Q: What does DFT (r2SCAN) give for C on O's site next to Ge on Si's site in α-quartz SiO2 [P3221] (charge -2) (remark: such values missed their lab check)?
A: The initial-state O 1s binding-energy shift from the perfect crystal (one atom 1.8 Å from the defect's centre) is -2.09 eV, the initial-state O 1s binding-energy shift from the perfect crystal (one atom 2.1 Å from the defect's centre) is -1.93 eV, the initial-state O 1s binding-energy shift from the perfect crystal (one atom 2.3 Å from the defect's centre) is -2.01 eV, the initial-state O 1s binding-energy shift from the perfect crystal (one atom 2.8 Å from the defect's centre) is -1.85 eV, the initial-state O 1s binding-energy shift from the perfect crystal (one atom 3.1 Å from the defect's centre) is -1.84 eV and the initial-state O 1s binding-energy shift from the perfect crystal (one atom 3.3 Å from the defect's centre) is -1.76 eV.

Q: What does DFT (r2SCAN) give for a vacant O site paired with a Mg-for-Al substitution in corundum (Al₂O₃) (in the q = -1 charge state) (remark: such values missed their lab check)?
A: The initial-state O 1s binding-energy shift from the perfect crystal (one atom 3.0 Å from the defect's centre, the lower in value of 2 sorts there) is -0.96 eV, the initial-state O 1s binding-energy shift from the perfect crystal (one atom 3.0 Å from the defect's centre, the higher in value of 2 sorts there) is -0.28 eV, the initial-state O 1s binding-energy shift from the perfect crystal (one atom 3.3 Å from the defect's centre) is -0.26 eV and the initial-state O 1s binding-energy shift from the perfect crystal (one atom 3.4 Å from the defect's centre) is -0.35 eV.

Task: estimate the DFT (r2SCAN) result for an O self-interstitial paired with a Sn-for-Hf substitution in baddeleyite-type HfO₂ (defect charge 0, O site with CN = 3, host d(O–Hf) = 2.04–2.14 Å) (remark: such values missed their lab check).
Answer: initial-state O 1s binding-energy shift from the perfect crystal (one atom 1.2 Å from the defect's centre) 2.67 eV, initial-state O 1s binding-energy shift from the perfect crystal (one atom 1.4 Å from the defect's centre) 1.88 eV, initial-state O 1s binding-energy shift from the perfect crystal (one atom 2.0 Å from the defect's centre) 0.13 eV, initial-state O 1s binding-energy shift from the perfect crystal (one atom 2.1 Å from the defect's centre, the lower in value of 2 sorts there) 0.09 eV, initial-state O 1s binding-energy shift from the perfect crystal (one atom 2.1 Å from the defect's centre, the higher in value of 2 sorts there) 0.24 eV and initial-state O 1s binding-energy shift from the perfect crystal (one atom 2.7 Å from the defect's centre) 0.04 eV

Task: estimate the DFT (r2SCAN) result for a Mg-for-Hf substitution in ordered Hf₀.₅Zr₀.₅O₂ [Pc, #7] (polar orthorhombic phase, alternating Hf/Zr (001) layers, charge state -2) (remark: such values missed their lab check).
Answer: initial-state O 1s binding-energy shift from the perfect crystal (mean over 2 atoms 2.1 Å from the defect's centre, the lower in value of 2 sorts there) -0.72 eV, initial-state O 1s binding-energy shift from the perfect crystal (one atom 2.1 Å from the defect's centre, the higher in value of 2 sorts there) -0.66 eV, initial-state O 1s binding-energy shift from the perfect crystal (mean over 2 atoms 2.2 Å from the defect's centre) -0.63 eV, initial-state O 1s binding-energy shift from the perfect crystal (one atom 2.3 Å from the defect's centre) -0.78 eV, initial-state O 1s binding-energy shift from the perfect crystal (one atom 2.5 Å from the defect's centre) -0.66 eV and initial-state O 1s binding-energy shift from the perfect crystal (one atom 3.2 Å from the defect's centre) -0.27 eV